Calculated properties

Formula	Symmetry	System	Functional	Electron effective mass m* [m_0]
HgTl2PbBr4	C2/m	-1.5% biaxial strain in the (100) plane	GGA-PBEsol	0.29
Ba2BiO6Ta	C2/m	-3% [010] uniaxial strain	r²SCAN	0.50
S6Sr3W	C2/m	-	r²SCAN	0.48
Cs2SrTe2O8	R-3m	-	r²SCAN	0.50